Computed values

compound & symmetry & case & theory & remark & electronic density of states near the Fermi level (within about 0.4 eV) [states/eV per atom] \\
\hline
ordered Hf$_{0.8}$Zr$_{0.2}$SeTe & P3m1 & neutral Hf-site vacancy (site 2 of 4), 45-atom cell & HSE06+D3(BJ) & - & 0.107 \\
Sc$_6$SnPbS & P3m1 & - & DFT-HSE06 & - & 0.721 \\
Ti3Ru2Fe & P4/mmm & Mn substituting for Ru, 12.5% Mn & DFT-PBEsol & doubtful: the average over energy may be far from the value at the Fermi level itself, and can even change the other way & 0.389 \\
ScIrGa & Pnma & Ge at the Ga position, 1 in 8 & r2SCAN+SOC & - & 0.484 \\